Computed values

Na3NdBi4 (P4/mmm); r²SCAN+rVV10; energy relative to competing phases 45 meV/atom; total density of states (TDOS) at EF 0.31 per eV per atom